We ran r2SCAN on r2SCAN+rVV10 geometries on a surface As atom (bonded to 2 Ga and In, and to Hf of the adsorbate; 0.5 Å below the adsorbate-free surface's top heavy atom) beside intact adsorbed HfCl4 on pristine In0.5Ga0.5As(110) (θ = 0.69 nm⁻²) (remark: the alloy is an ordered stand-in) and found that its ground-state partial charge on As from Bader analysis is -0.92 e and its Bader charge of As with the core hole (hole charge included) is -0.90 e. We ran DD-RSH-CAM on a Na-on-Zr substitution (NaZr) in ordered Hf0.5Zr0.5O2 in Cmmm, #65 and found that its magnitude of the Na displacement from its lattice site for defect charge +1 is 0.29 angstrom. We ran DFT-r2SCAN on an O atom (bonded to 2 In and 2 Ga; 3.50 Å from the defect) at interstitial H (charge -1; as H on metal; nearest metals In at 1.8 Å, In at 1.9 Å, Zn at 3.0 Å, In at 3.2 Å and Ga at 3.2 Å) in amorphous In-Ga-Zn-O (In:Ga:Zn = 3:2:1) (remark: such values missed their lab check; a learned potential made the glass; usually not the lowest form at this charge; includes a lasting rearrangement of the glass) and found that its ¹⁷O quadrupolar coupling constant C_Q is 4.99 MHz and its electric field gradient asymmetry parameter is 0.28. When the aqueous cleavage of the Si-Si bond of SiH(SiH3)2-SiH3 (a cluster model of silicon) by F⁻ (4 further explicit waters, etchant at 1 mol/L, associative path) is calculated with DLPNO-CCSD(T)/CBS//B3LYP-D4 plus ωB97M-V/SMD solvation (remark: this method missed its lab check; the change with temperature is unreliable), the log10(k_Eyring/s⁻¹) per bond at 80 °C with 1 mol/L etchant is -7.0. When a surface O atom (bonded to H and 2 Hf, and to Al of the adsorbate; 0.1 Å above the adsorbate-free surface's top heavy atom) beside the adsorbed product of the step O-H* + AlCl3 → O-AlCl2* + HCl on hydroxylated monoclinic HfO2(001), with 7.6 bridging OH per nm² (coverage 0.95 per nm²) is calculated with r2SCAN+rVV10 (remark: the product may have lower forms), the O–H bond length is 0.96 angstrom, the smallest bonded O–Hf distance is 2.18 angstrom, the longest O–Hf bond length is 2.32 angstrom and the O–Al(ads) bond length is 1.94 angstrom. We ran RPBE on r2SCAN geometries on amorphous W4N with one W atom replaced by Zr (mean of the per-site values) (remark: not checked against measurements; a learned potential made the glass; only 1 site gave a value; sites were chosen for an easy hop of the host's atom) and found that its solute–vacancy binding energy for an adjacent W vacancy (positive = attraction) is 0.62 eV, its migration barrier into a neighboring W vacancy is 0.11 eV and its ΔQ relative to W self-diffusion (ΔEm − Eb, vacancy mechanism, Eb > 0 for attraction) is -1.90 eV. When 3C-SiC (space group F-43m) doped with 1.5×10²¹ cm⁻³ Mn occupying 3.12% of the C sites (periodic neutral doping, host r2SCAN lattice, single mirror plane at the site, without spin-orbit coupling) is calculated with DFT-r2SCAN (remark: not checked against measurements; another form is close in energy, and other methods may prefer it; the valence band edge is ill-defined), the theoretical mean position of the second-lowest minority-spin-channel impurity band within the gap with respect to the valence-band top is 1.05 eV, the theoretical band bottom of the second-lowest minority spin impurity band in the band gap above the valence band maximum is 0.90 eV, the theoretical E_top of the second-lowest minority-spin gap impurity band, referenced to EV is 1.10 eV, the occupancy of the second-lowest minority-spin band of impurity states in the forbidden gap is 100 %, the share of the second-lowest minority-spin impurity band in the gap residing on Mn is 62 % and the 2nd-lowest minority-spin in-gap IB weight on Mn's neighbors is 12 %. When the reaction GaCl2(NiPr2)(g) + e⁻ → GaCl(NiPr2)(g) + Cl⁻(g) is calculated with PBE0-D3(BJ)//ωB97X-D3(BJ) (remark: not checked against measurements), the thermodynamic threshold energy at 0 K is 0.77 eV. We ran binary-encounter-Bethe (BEB) theory on G0W0 levels//ωB97X-D3(BJ) on gaseous Ru(C2H4)(CO)4 (name: tetracarbonyl(ethylene)ruthenium) (remark: not checked against measurements) and found that its kiz (Maxwellian, Te = 2 eV) is 7.8e-16 m³/s, its kiz (Maxwellian, Te = 3 eV) is 5.2e-15 m³/s, its kiz (Maxwellian, Te = 5 eV) is 3e-14 m³/s and its kiz (Maxwellian, Te = 10 eV) is 1.5e-13 m³/s. When RuCl4 adsorbed on CO-precovered Ru(0001) with 7.9 CO per nm² (in-plane cell area 1.02 nm²) is calculated with rev-vdW-DF2, the shortest bond from adsorbate Ru to surface Ru is 2.64 angstrom, the shortest Cl-Ru distance (adsorbate Cl, surface Ru) is 2.41 angstrom and the d_max(Ru-Cl) within the adsorbate is 2.42 angstrom. We ran DFT-HSE06 on a Sn-on-Al substitution (SnAl) in rhombohedral perovskite LAO (ground-state configuration in each charge state) (remark: rough, as the host's stress is far from linear; not checked against measurements) and found that its lowest principal value of the defect elastic dipole, q = -1, Fermi energy at the valence-band maximum (expansion positive) is 14.1 eV, its elastic dipole P_mid (intermediate eigenvalue, positive for outward expansion of the crystal), charge -1, EF = VBM is 26.7 eV and its highest principal component of the elastic dipole tensor, P_max (charge state -1, Fermi level at the valence band maximum, positive for expansion of the host) is 48.7 eV. We ran r2SCAN+rVV10 on the etch step (*Cl)2(*O)2(*OH)InCl → the surface without it + InCl3(g) (InCl3 leaving; once the site has reacted with 3 HCl) on bare bixbyite In2O3(111) (1.78 nm² cell) (remark: not checked against measurements; it's only for a move to another site; other bonds change too) and found that its reaction energy to the adsorbed final state, before desorption is 0.21 eV. We ran DFT-HSE06 on interstitial W in Al4Sb3As in P-43m (an ordered alloy) (remark: a lower state may be missing; this method missed its lab check on levels) and found that its emission linewidth at room temperature for hole capture by the 0 charge state is 0.19 eV. When an O atom (of a hydroxyl; neighbours Ga at 1.86 Å (which has 4 O), In at 2.11 Å (6 O); H at 1.023 Å; 1.02 Å from the defect) at interstitial H (charge +1; as a hydroxyl; nearest metals Ga at 2.3 Å, In at 2.6 Å, In at 2.7 Å, In at 2.9 Å and In at 2.9 Å) in amorphous In-Ga-Zn-O (In:Ga:Zn = 2:3:1) (1 eV smearing, energy calibration from the experimental ZnO peak position) is calculated with LAK with a full core hole on r2SCAN geometries (remark: such values missed their lab check; a learned potential made the glass), the X-ray absorption onset E_onset at the O K edge (0.25 Mb criterion) is 533.35 eV, the intensity-weighted mean energy of the O K-edge absorption (528–548 eV) is 539.78 eV, the O K-edge XAS peak position (1st of 3 peaks) is 534.5 eV, the position of the 2nd of 3 oxygen K-edge absorption peaks is 537.2 eV and the O K-edge absorption peak energy (3rd of 3 peaks) is 540.3 eV. When the band of the bend of OH bonded to Si (mixed with the Si-O stretch of OH bonded to Si; motion of the slab's own bonds; 5 modes per cell) at the reacting site after the step O-SiMe3* + BCl3 → O-BCl2* + SiMe3Cl (earlier: SiMe3(NMe2) binds at O-H and loses NMe2 as HNMe2) on low-cristobalite SiO2(101) (single-silanol coverage: 4.9 nm⁻²) (in-plane cell area of 1.6 nm²) is calculated with r2SCAN+rVV10 (remark: such values missed their lab check in r2SCAN+rVV10; the product may have lower forms), the ω_harm (intensity-weighted mean) is 879 1/cm. When the A step (close-packed, with a square microfacet) on the Ti-ended (111) surface of TiN (titanium mononitride) in Fm-3m, #225 (step one layer high on vicinal (113) (terraces 4.3 Å), unreconstructed, termination second lowest in PBEsol energy at midway chemical potentials, lowest-coordinated atom Ti with 3 neighbours, 0.33 more N atoms per period than bulk and terraces) is calculated with r2SCAN+rVV10 on rescaled PBEsol geometries (remark: this method missed its lab check; run without spin, though a magnetic state lies lower; the unreconstructed terrace may be unstable against steps), the formation energy per step period at the center of the chemical potential range bounded by the pure elements is -417 meV, the step formation energy β per unit length (chemical potentials halfway between the elemental limits) is -139.4 meV/Å, the step energy per repeat unit under Ti-rich conditions (Δμ_Ti = 0 relative to elemental Ti) is 264 meV and the step energy per repeat unit under N-rich conditions (Δμ_N = 0 relative to elemental N) is -1099 meV. We ran B3LYP-D4/C-PCM on Si–Si bond cleavage by water in the Si cluster model SiF3-Si(OH)3 in the aqueous phase (in neat water with 3 additional explicit waters, associative route) (remark: this method missed its lab check) and found that its ΔG at 25 °C from the lower to the upper of the two points defining the ωB97M-V barrier is 94.6 kJ/mol. We ran rev-vdW-DF2 on the reaction Rh(EtCp)(chd)* → Rh(chd)* + (EtCp)* on Rh(111) precovered with 7.6 CO per nm² (1.57 nm² cell, chd: 1,3-cyclohexadiene) (remark: this method missed its lab check on clean surfaces' barriers; a lower path may have been missed; DFT didn't follow the whole path) and found that its intrinsic activation energy of the surface step, from the adsorbed reactant is 0.43 eV. When a Ga-on-C substitution (GaC) in Si2CN4 (silicon carbodiimide nitride) in Aea2, #41 is calculated with r2SCAN with HSE06 band edges (remark: a further charge may be stable; this method missed its lab check), the highest stable charge state is 0.00 e. When an interstitial Pt atom (Pt_i) in ordered Ga0.125Al0.875N in Cm, #8 (alloy with ordered site occupancies) is calculated with G₀W₀@r2SCAN + r2SCAN relaxation energies (remark: a lower state may be missing; not converged with the cell's size; spin-orbit coupling matters here, and is left out; less sure for a partly filled d or f shell; the host's gap may be too narrow; not checked against measurements), the (0/1+) defect level above the top of the valence band is 2.04 eV and the (1-/0) defect level above the top of the valence band is 4.79 eV. When gaseous Ta(tBu)F4 (name: (tert-butyl)tetrafluorotantalum) is calculated with binary-encounter-Bethe (BEB) theory on G0W0 levels//ωB97X-D3(BJ) (remark: not checked against measurements), the maximum total ionisation cross section by electron impact is 19.5 Å² and the electron energy at the peak of the ionisation cross section is 91 eV. We ran r2SCAN+rVV10 on polar Pca2₁ orthorhombic Hf0.5Zr0.5O2 ((011)-oriented film at -1% epitaxial strain, biaxial, one Hf16Zr16O64 special quasirandom structure, uniform switching through the t-phase) and found that its mean anion travel with respect to the cation sublattice is 0.587 angstrom and its mean effective charge of an anion over its switching displacement is -1.97 e. We ran DFT-r2SCAN on a Ga atom (with a share of the trapped electrons; neighbours O at 1.95, 2.01 and 2.14 Å; nearest metal Zn at 2.51 Å; 1.68 Å from the defect) at an O vacancy (charge 0; the missing O was bonded to 1 In, 1 Ga and 1 Zn; nearest metals Ga at 1.7 Å, Zn at 1.7 Å, In at 2.9 Å, Ga at 3.1 Å and Ga at 3.2 Å) in amorphous In-Ga-Zn-O (In:Ga:Zn = 1:2:1) (remark: a learned potential made the glass; includes a lasting rearrangement of the glass) and found that its sphere-projected s population difference for the same atom (defective minus defect-free) is 0.21. When the recoil ejection of N from the surface of initially bare Cu(111), then modified (added N: 1.5 per nm²) (kick along the outward normal to the N atom, which has 3 N-Cu bonds to the surface and is outermost, 0.66 nm² cell at 0 K, one trajectory after a recoil of 3.786 eV) is calculated with r2SCAN molecular dynamics, the displacement of N along the outward surface normal after 7.93 fs is 0.53 angstrom, the displacement of N along the outward surface normal after 18.96 fs is 1.05 angstrom, the displacement of N along the outward surface normal after 34.93 fs is 1.55 angstrom, the displacement of N along the outward surface normal after 54.58 fs is 2.00 angstrom and the displacement of N along the outward surface normal after 82.65 fs is 2.51 angstrom.